Computed values

La<sub>2</sub>Al [P4/mmm], keeping the MgLa<sub>2</sub> lattice
functional: DFT-r2SCAN
⟨d<sub>NN</sub>⟩: 3.427 Å
average Al-site bond length (12 nearest neighbors): 3.539 Å

GaInCr<sub>2</sub>O<sub>8</sub> [Imm2], keeping the Mo<sub>2</sub>InGaO<sub>8</sub> lattice
functional: HISS
remark: doubtful: the cell isn't fully relaxed
theoretical bandgap energy: 1.41 eV

CuBeAs [R-3m]
functional: DFT-PBEsol
atomic volume: 13.8 A^3/atom

YTiNbIr2 [I-4m2]
functional: DFT-PBEsol
in-plane ρ<sub>0</sub> × λ (⊥ c): 12.78 10⁻¹⁶ Ω m²
out-of-plane (c-axis) ρλ product: 18.48 10⁻¹⁶ Ω m²
Poisson's ratio (Voigt–Reuss–Hill average): 0.364
isotropic aggregate V<sub>P</sub>: 4.750 km/s
polycrystalline transverse sound velocity: 2.198 km/s
θ<sub>D</sub> from the mean sound velocity: 274.2 K

B<sub>3</sub>Sb<sub>2</sub>P [Cmc2<sub>1</sub>]
functional: DFT-PBEsol
remark: doubtful
relative permittivity ε<sub>r</sub> (electronic contribution, averaged over directions): 11.22
static refractive index n(0) averaged over directions: 3.349

PdSn [Cmcm]
functional: DFT-HSE06
theoretical bandgap energy: 0.00 eV
experiment: PdSn (B31, Pnma): band gap = 0 eV (a metal, no gap)

CoIr<sub>5</sub> [P4/mmm]
functional: DFT-PBEsol
net magnetic moment μ: 0.21 μB per atom

NbSe<sub>2</sub>Br<sub>2</sub> [C2/m]
functional: HSE06+D3
average Br-site bond length (2 nearest neighbors): 2.750 Å